| Compound | Symmetry | System | experimental value | Theory | Remark | Result |
|---|---|---|---|---|---|---|
| In2GaP2As | P3m1 | neutral P vacancy (next to 3 Ga and 1 In), 24-atom cell, from the pure elements | - | r²SCAN | - | E_form 2.86 eV |
| rocksalt BrRb | - | (0 0 1) surface plane, 10.2 Å film | - | GGA-PBE | - | ionization potential 5.80 eV |
| Cd3S8Zn5 | Pm, no. 6 | - | - | PET-OMat-S (machine-learned potential) | - | formation energy -0.73 eV atom⁻¹ |
| I2Pb | - | 2D sheet | - | HSEsol | - | computed band gap 3.19 eV |
| GaN6Sc4Y | P2/m, no. 10 | neutral missing scandium atom (site 2 of 2), 24-atom cell | - | GGA-PBE | doubtful: the moment doesn't fit the electron count, so bands are partly filled on this k-mesh | net spin magnetization integrated over the cell 1.241 μ_B; largest single-site spin moment (m_max) 0.151 μ_B |
| MoS2 | - | 2D sheet | - | GGA-PBE | - | electron affinity χ 4.14 eV |
| AlB2-type B2Hf | - | magnesium on the hafnium site, 12.5% Mg | - | r²SCAN | - | lattice constant a 3.126 Å; c 3.485 Å; average distance from the impurity site to the 12 nearest atoms 2.503 Å; change in average atomic volume -0.284 % |
| rocksalt NZr | - | - | formation enthalpy = -365.3 kJ/mol, or -1.8928 eV/atom (298.15 K) | GGA-PBEsol | doubtful: it includes the strain energy of another functional's geometry | formation energy -2.18 eV atom⁻¹ |
| Mo2S3Te | P3m1, no. 156 | - | - | PBE0 | - | computed largest energy gap near the Fermi level 1.502 eV; computed HOMO-LUMO gap 1.502 eV |
| HfO8Sn3 | Pmmm, no. 47 | neutral missing oxygen atom (site 1 of 4), 24-atom cell | - | HSEsol | - | computed largest energy gap near the Fermi level 1.644 eV; computed HOMO-LUMO gap 1.644 eV |
| AlB2-type ZrB2 | P6/mmm | neutral B interstitial, 24-atom cell, B-rich | - | DFT-LDA | doubtful: it includes the strain energy of another functional's geometry | E_form 5.52 eV |
| NiAs-type PV | P6_3/mmc, no. 194 | - | formation enthalpy = -255.2 kJ/mol (298 K, relative to red phosphorus) | DFT-LDA | doubtful: it includes the strain energy of another functional's geometry | formation energy -0.93 eV atom⁻¹ |